{"compound": "FeTaO4", "space_group": "Cmm2", "method": "DFT (r2SCAN)", "remark": "not the ground state", "net magnetic moment μ [Bohr magnetons per atom]": 0.83}
{"compound": "Ga3Se2S", "space_group": "Cm", "method": "PET-OMat-S+D3(BJ) (machine-learned potential)", "remark": "without LO-TO splitting", "maximum zone-center phonon frequency (no LO-TO splitting) [1/cm]": 329}